Calculated properties

r2SCAN gives SmCrS₃ [Pnma] a samarium phonon band centre of 105 cm-1, a chromium phonon band centre of 228 cm-1 and a sulfur phonon band centre of 255 cm-1.
r²SCAN+U predicts that Cu₂CoF₆ [Cc] has a copper phonon band centre of 207 cm-1, a cobalt phonon band centre of 211 cm-1 and a fluorine phonon band centre of 295 cm-1.
r²SCAN+U predicts that Sr₈V₆O₁₉ [C2] has a strontium phonon band centre of 135 cm-1, a vanadium phonon band centre of 323 cm-1 and an oxygen phonon band centre of 389 cm-1.
r²SCAN+U predicts that AlVO₃ [P1̄] has an aluminum phonon band centre of 412 cm-1, a vanadium phonon band centre of 297 cm-1 and an oxygen phonon band centre of 490 cm-1.
r2SCAN predicts that ordered TiGe₀.₅Si₁.₅ [Pmmn] has a titanium phonon band centre of 261 cm-1, a germanium phonon band centre of 188 cm-1 and a silicon phonon band centre of 293 cm-1.
r2SCAN predicts that TiMnCoGe [F4̄3m] has a titanium phonon band centre of 270 cm-1, a manganese phonon band centre of 263 cm-1, a cobalt phonon band centre of 228 cm-1 and a germanium phonon band centre of 204 cm-1.
r2SCAN gives SrNp2F12 [I4/mcm] a strontium phonon band centre of 142 cm-1, a neptunium phonon band centre of 143 cm-1 and a fluorine phonon band centre of 268 cm-1.
r2SCAN predicts that ScIn₂S₄ [Imma] has a scandium phonon band centre of 191 cm-1, an indium phonon band centre of 107 cm-1 and a sulfur phonon band centre of 211 cm-1.
r2SCAN gives SrF₂ [P6̄2m] a strontium phonon band centre of 146 cm-1 and a fluorine phonon band centre of 246 cm-1.
r2SCAN predicts that LaPdIn [P6̄2m] has a lanthanum phonon band centre of 92 cm-1, a palladium phonon band centre of 90 cm-1 and an indium phonon band centre of 103 cm-1.
r2SCAN gives CaF₂ [Pnma] a calcium phonon band centre of 227 cm-1 and a fluorine phonon band centre of 270 cm-1.
r2SCAN gives NaMgBO₃ [C2/c] a sodium phonon band centre of 182 cm-1, a magnesium phonon band centre of 332 cm-1, a boron phonon band centre of 918 cm-1 and an oxygen phonon band centre of 478 cm-1.
r²SCAN+U gives Sr2FeAl3O8 [P21] a strontium phonon band centre of 126 cm-1, an iron phonon band centre of 287 cm-1, an aluminum phonon band centre of 483 cm-1 and an oxygen phonon band centre of 454 cm-1.
r²SCAN+rVV10 predicts that β-LiAlH₄ has a lithium phonon band centre of 222 cm-1, an aluminum phonon band centre of 245 cm-1 and a hydrogen phonon band centre of 1059 cm-1.
r²SCAN+rVV10 gives Y₃Ag₄InS₈ [R3̄m] a silver phonon band centre of 54 cm-1, an yttrium phonon band centre of 136 cm-1, an indium phonon band centre of 105 cm-1 and a sulfur phonon band centre of 213 cm-1.
r²SCAN+rVV10 predicts that TlNdS₂ [R3̄m] has a thallium phonon band centre of 43 cm-1, a neodymium phonon band centre of 110 cm-1 and a sulfur phonon band centre of 203 cm-1.
r²SCAN+rVV10 gives Sc₂SnTe₄ [C2/m] an average phonon wavenumber of 115 cm-1, an equivalent Debye temperature for the first phonon frequency moment of 221 K, a largest gap in the vibrational density of states (VDOS) of 31 cm-1, a zero-point energy of 21.4 meV atom⁻¹ and a constant-volume specific heat capacity at 298 K of 0.235 kJ/(kg K).
r²SCAN+U predicts that Ba2CaCuCr2F14 [C2/c] has a barium phonon band centre of 94 cm-1, a calcium phonon band centre of 226 cm-1, a copper phonon band centre of 212 cm-1, a chromium phonon band centre of 346 cm-1 and a fluorine phonon band centre of 293 cm-1.
r²SCAN+rVV10 predicts that Ag2GeTe2Se [Cmc21] has a silver phonon band centre of 77 cm-1, a germanium phonon band centre of 173 cm-1, a tellurium phonon band centre of 107 cm-1 and a selenium phonon band centre of 137 cm-1.
r²SCAN+rVV10 gives defect chalcopyrite ZnIn₂Te₄ a zinc phonon band centre of 134 cm-1, an indium phonon band centre of 117 cm-1 and a tellurium phonon band centre of 104 cm-1.
r2SCAN predicts that LiYP₄O₁₂ [C2/c] has a lithium phonon band centre of 394 cm-1, an yttrium phonon band centre of 175 cm-1, a phosphorus phonon band centre of 645 cm-1 and an oxygen phonon band centre of 535 cm-1.
r2SCAN gives Li₂Sr₆Cr₂ON₈ [P1̄] a lithium phonon band centre of 445 cm-1, a strontium phonon band centre of 136 cm-1, a chromium phonon band centre of 421 cm-1, an oxygen phonon band centre of 306 cm-1 and a nitrogen phonon band centre of 464 cm-1.
r²SCAN+U predicts that NiCO₃ [R3̄c] has a nickel phonon band centre of 220 cm-1, a carbon phonon band centre of 1026 cm-1 and an oxygen phonon band centre of 563 cm-1.
r2SCAN gives NdZn5 [P6/mmm] a neodymium phonon band centre of 100 cm-1 and a zinc phonon band centre of 137 cm-1.
r2SCAN predicts that Hf₂Ni [I4/mcm] has a hafnium phonon band centre of 101 cm-1 and a nickel phonon band centre of 173 cm-1.
r2SCAN predicts that ordered Mg₀.₇₅Cd₀.₂₅O [Pmn2₁] has a magnesium phonon band centre of 356 cm-1, a cadmium phonon band centre of 127 cm-1 and an oxygen phonon band centre of 437 cm-1.
r2SCAN gives HfFe4Al8 [I4/mmm] a hafnium phonon band centre of 98 cm-1, an iron phonon band centre of 231 cm-1 and an aluminum phonon band centre of 291 cm-1.
r2SCAN gives HfVSi [P4/nmm] a hafnium phonon band centre of 132 cm-1, a vanadium phonon band centre of 254 cm-1 and a silicon phonon band centre of 350 cm-1.
r²SCAN+rVV10 predicts that TeSe₂ [P2₁] has a tellurium phonon band centre of 94 cm-1 and a selenium phonon band centre of 126 cm-1.
r²SCAN+U gives MgMn₂O₄ [Imma] a magnesium phonon band centre of 352 cm-1, a manganese phonon band centre of 273 cm-1 and an oxygen phonon band centre of 458 cm-1.
r2SCAN gives NiFeSe₄ [P2₁/c] a nickel phonon band centre of 169 cm-1, an iron phonon band centre of 241 cm-1 and a selenium phonon band centre of 179 cm-1.
r²SCAN+rVV10 predicts that 1T-ZrS₂ has a zirconium phonon band centre of 155 cm-1 and a sulfur phonon band centre of 251 cm-1.